Formula & Space group & System & lab value & Theory & Remark & Specific surface energy [J/m²] \\
\hline
CuSe2 & Pnnm & (100) surface, 12.7 Å film & - & PBEsol & doubtful: it includes the strain energy of another functional's geometry & 0.55 \\
orthorhombic Mo$_3$Al (010) & Immm, No. 71 & film 8.8 angstroms in thickness & - & PBEsol & - & 2.66 \\
orthorhombic FeTeSe (100) & Pmn2$_1$, No. 31 & film 7.4 angstroms in thickness & - & PBE & doubtful: it includes the strain energy of another functional's geometry & 1.00 \\
rhombohedral RuIr (11$\bar{2}$0) & R$\bar{3}$m, No. 166 & film 4.0 angstroms in thickness & - & PET-OMAD-S (machine-learned potential) & - & 3.25 \\
rhombohedral In$_3$GaAlSb$_5$ (11$\bar{2}$0) & R3m, No. 160 & film 9.0 angstroms in thickness & - & PBEsol & - & 0.46 \\
monoclinic Ag (silver) & C2/m, No. 12 & (100) surface plane, film 7.3 angstroms in thickness & Ag (Fm-3m): mean surface energy 1.13 J/m² (solid-vapor interface) & PBE & - & 0.89 \\
trigonal AgInS$_2$ (silver indium sulfide) & P3m1, No. 156 & (11$\bar{2}$0) surface plane, film 8.2 angstroms in thickness & - & PET-OMat-S (machine-learned potential) & - & 0.16 \\
HfMoP2 & Imm2 & (010) surface, 5.1 Å film & - & PBE & - & 2.30 \\
cubic V$_2$HfSi (110) & Fm$\bar{3}$m, No. 225 & film 6.5 angstroms in thickness & - & MACE-MPA-0 (machine-learned potential) & - & 1.77 \\
tetragonal FeCu (110) & P4/mmm, No. 123 & film 3.5 angstroms in thickness & - & PBE & - & 2.10 \\
alpha-quartz silica (0001) & P3$_2$21, No. 154 & film 7.3 angstroms in thickness & SiO2 (quartz, P3121): mean surface energy 0.78 J/m² (powder) & TPSS & doubtful: it includes the strain energy of another functional's geometry & 2.35 \\
NaCl-type hafnium carbide (001) & - & film 9.2 angstroms in thickness & HfC (phase not stated): mean surface energy 1.825 J/m² (1773 K, multiphase equilibrium) & SevenNet-l3i5 (machine-learned potential) & - & 1.91 \\
tetragonal ThCo$_2$Si$_2$ (100) & I4/mmm, No. 139 & film 8.0 angstroms in thickness & - & MACE-MPA-0 (machine-learned potential) & - & 1.71 \\
Pb3SSeTe & P3m1 & (11-20) surface, 10.9 Å film & - & r²SCAN & doubtful: it includes the strain energy of another functional's geometry & 0.39 \\
zinc-blende CdSe & F-43m & (110) surface, 4.3 Å film & - & PBEsol & - & 0.29 \\
hexagonal WSiC$_2$ (10$\bar{1}$0) & P6$_3$mc, No. 186 & film 13.4 angstroms in thickness & - & PBE & - & 1.58 \\
orthorhombic MgFeF$_4$ (100) & Cmmm, No. 65 & film 13.4 angstroms in thickness & - & PET-OMat-S (machine-learned potential) & - & 0.56 \\
Hf5ZrN6 & C2/m & (100) surface, 13.5 Å film & - & r²SCAN & - & 1.64 \\
InAlSb2 & P3m1 & (11-20) surface, 8.9 Å film & - & r²SCAN & - & 0.45 \\
dhcp Pd & P63/mmc & (0001) surface, 4.5 Å film & Pd (fcc, Fm-3m): mean surface energy 2.1 J/m² & optB88-vdW & - & 1.57 \\
orthorhombic Li$_2$Mg (100) & Cmcm, No. 63 & film 12.2 angstroms in thickness & - & PBEsol & doubtful: it includes the strain energy of another functional's geometry & 0.64 \\
Sr2PbO4-type cadmium stannate (010) & - & film 5.0 angstroms in thickness & - & PBEsol & - & 0.94 \\
L12 FePd3 & Pm-3m & (111) surface, 4.4 Å film & - & PBEsol & - & 1.74 \\
β-AlGaO$_3$ (100) & - & film 5.2 angstroms in thickness & - & PBE & - & 0.57 \\
Ga2NP & R3m & (11-20) surface, 7.0 Å film & - & PET-MAD-S 1.6 (machine-learned potential) & - & 0.58 \\
monoclinic HfZrN$_2$ (010) & C2/m, No. 12 & film 8.1 angstroms in thickness & - & PBE & - & 2.66 \\
WC-type molybdenum phosphide (11$\bar{2}$0) & - & film 8.1 angstroms in thickness & - & rev-vdW-DF2 & doubtful: it includes the strain energy of another functional's geometry & 2.77 \\
rock-salt aluminum nitride (001) & - & film 18.2 angstroms in thickness & - & MACE-MPA-0 (machine-learned potential) & - & 1.27 \\
rhombohedral HfTiH$_4$ (11$\bar{2}$0) & R$\bar{3}$m, No. 166 & film 4.9 angstroms in thickness & - & PBE & - & 1.57 \\
orthorhombic MnCoB$_2$ (100) & Pmn2$_1$, No. 31 & film 9.1 angstroms in thickness & - & PBE & - & 2.96 \\
AgBiSCl2 & Cmcm & (100) surface, 4.0 Å film & - & PBEsol & - & 0.19 \\
Ta & Im-3m & (110) surface, 18.6 Å film & Ta (bcc, Im-3m): mean surface energy 2.9 J/m² (best value, extrapolated to 0 K) & PBEsol & - & 2.60 \\